| Crystal | Symmetry | System | Functional | Remark | Result |
|---|---|---|---|---|---|
| tetragonal BiCs2OF5 | I4mm | - | r2SCAN+D3(BJ)-ATM | doubtful | hole conductivity effective mass (directional harmonic mean) 3.248 mₑ |
| monoclinic SnSrLi2TeSe3 | Cm | - | BLYP | doubtful: it relaxed to a cell whose proportions differ from the given one's by over 8% | hole conductivity effective mass (directional harmonic mean) 0.948 mₑ; mixing enthalpy with respect to I-42m Li2SrSnSe4 and I-42m Li2SrSnTe4 7.720 meV atom⁻¹ |
| tetragonal ordered TiRhSb0.5As0.5 | P-4m2 | - | LDA (VWN) | - | hole conductivity effective mass (directional harmonic mean) 0.634 mₑ |
| K2Y2Se3S | Cm | - | DFT-PBEsol | doubtful: it relaxed to a cell whose proportions differ from the given one's by over 8% | hole conductivity effective mass (directional harmonic mean) 0.445 mₑ; Hill-averaged shear modulus G_H 23.00 GPa; VRH-averaged elastic modulus E 57.83 GPa; maximum phonon frequency at Γ (simulation cell) 245.2 cm^-1; mixing enthalpy with respect to P-3m1 KYS2 and P-3m1 KYSe2 3.949 meV atom⁻¹; Hill-averaged Poisson ratio 0.257 |
| orthorhombic AlB2P2As | Imm2 | - | N12 | - | hole conductivity effective mass (directional harmonic mean) 0.270 mₑ; Hill-averaged shear modulus G_H 89.05 GPa; VRH-averaged elastic modulus E 215.9 GPa; Hill-averaged Poisson ratio 0.213; Vickers hardness predicted by an empirical model 13.45 GPa |
| orthorhombic Cs2SeS2 | Cmc2_1 | - | hybrid DFT (HSE06) | - | hole conductivity effective mass (directional harmonic mean) 3.703 mₑ |
| rhombohedral ordered Ga0.6Al0.4P0.6As0.4 | R3m | - | MGGAC | - | hole conductivity effective mass (directional harmonic mean) 0.315 mₑ |
| trigonal Pt3Ti3Ge2Si | P3m1 | - | DFT-PBEsol | - | hole conductivity effective mass (directional harmonic mean) 0.683 mₑ; Hill-averaged shear modulus G_H 67.22 GPa; VRH-averaged elastic modulus E 178.3 GPa; elastic tensor component C11 274.6 GPa; elastic tensor component C12 126.9 GPa |
| rhombohedral ordered Mg0.2Cd0.8Se0.4Te0.6 | R3m | - | DFT (LDA) | doubtful: the gap is so narrow that the bands may be inverted | hole conductivity effective mass (directional harmonic mean) 0.156 mₑ |
| tetragonal NbRb2SeBr4Cl | I4mm | - | r2SCAN+D3(BJ)-ATM | doubtful | hole conductivity effective mass (directional harmonic mean) 1.251 mₑ |
| B12AsP | R3m | - | DFT-PBEsol | doubtful | hole conductivity effective mass (directional harmonic mean) 0.731 mₑ |
| triclinic CdCu2SiSeSTe2 | P1 | - | DFT (r2SCAN) | - | hole conductivity effective mass (directional harmonic mean) 0.260 mₑ; maximum phonon frequency at Γ (simulation cell) 441.9 cm^-1; mixing enthalpy with respect to C2 Cu2CdSiS2Te2 and C2 Cu2CdSiSe2Te2 0.446 meV atom⁻¹ |
| MgSc2SiO6 | I4/m | - | DFT (r2SCAN) | doubtful | hole conductivity effective mass (directional harmonic mean) 3.270 mₑ |
| rhombohedral ScAuO2 | R-3m | - | OFR2 | doubtful | hole conductivity effective mass (directional harmonic mean) 0.386 mₑ |
| tetragonal MoRb2OBr5 | I4mm | - | DFT (r2SCAN) | - | hole conductivity effective mass (directional harmonic mean) 2.155 mₑ; maximum local spin moment 0.478 Bohr magnetons |
| tetragonal Na2FrAsO4 | I-42m | - | r2SCAN+D3(BJ) | doubtful | hole conductivity effective mass (directional harmonic mean) 1.362 mₑ |
| trigonal ordered AlP0.75As0.25 | P3m1 | - | rSCAN | - | hole conductivity effective mass (directional harmonic mean) 0.391 mₑ |
| GeSi3 | P-4m2 | at 1.5 GPa | DFT-PBEsol | doubtful: the gap is so narrow that the bands may be inverted | hole conductivity effective mass (directional harmonic mean) 0.189 mₑ |
| Ca3La4O9 | R32 | - | DFT (LDA) | - | hole conductivity effective mass (directional harmonic mean) 2.742 mₑ |
| tetragonal ordered LiGa0.5Al0.5O2 | I-4 | - | DFT-PBEsol | doubtful | hole conductivity effective mass (directional harmonic mean) 3.283 mₑ |
| monoclinic ZnSrBa2S4 | P2/m | - | r2SCAN+SOC | doubtful | hole conductivity effective mass (directional harmonic mean) 0.577 mₑ |
| MgAl2Se4 | I-42m | - | DFT (r2SCAN) | - | hole conductivity effective mass (directional harmonic mean) 1.051 mₑ |
| Bi2InSe4Cl | C2/m | - | DFT (r2SCAN) | doubtful: it relaxed to a cell whose proportions differ from the given one's by over 8% | hole conductivity effective mass (directional harmonic mean) 0.566 mₑ; Hill-averaged shear modulus G_H 15.92 GPa; VRH-averaged elastic modulus E 39.87 GPa; Hill-averaged Poisson ratio 0.252; polycrystalline longitudinal sound velocity 2.700 km/s; v_t (polycrystal) 1.555 km/s |
| cubic Mg6NPSb2 | Fm-3m | - | WC | - | hole conductivity effective mass (directional harmonic mean) 0.164 mₑ |
| orthorhombic ordered NaLi2P0.5Sb0.5 | Pmm2 | - | DFT (r2SCAN) | - | hole conductivity effective mass (directional harmonic mean) 0.425 mₑ |
| LiNbO3-type magnesium metatitanate | - | - | DFT (r2SCAN) | - | hole conductivity effective mass (directional harmonic mean) 1.927 mₑ |
| cubic TaAlPb2O6 | Fm-3m | - | GAM | - | hole conductivity effective mass (directional harmonic mean) 0.503 mₑ; Hill-averaged shear modulus G_H 78.64 GPa; VRH-averaged elastic modulus E 203.0 GPa; elastic tensor component C11 226.3 GPa; elastic tensor component C12 129.3 GPa |
| Ca3Mg2Cu2P4 | P-3m1 | - | DFT-PBEsol | doubtful: the gap is so narrow that the bands may be inverted | hole conductivity effective mass (directional harmonic mean) 0.198 mₑ |
| PbGe3Si2N8 | R-3m | - | MS0 | - | hole conductivity effective mass (directional harmonic mean) 0.722 mₑ |
| hexagonal CdNaP | P6_3/mmc | - | DFT-PBEsol | doubtful: the gap is so narrow that the bands may be inverted | hole conductivity effective mass (directional harmonic mean) 0.067 mₑ |
| InGa2Al2P5 | I-4m2 | - | r2SCAN+D3(BJ)-ATM+SOC | - | hole conductivity effective mass (directional harmonic mean) 0.324 mₑ |
| orthorhombic ZnMg3RbPAs2 | Pmm2 | - | LAK | - | hole conductivity effective mass (directional harmonic mean) 0.807 mₑ |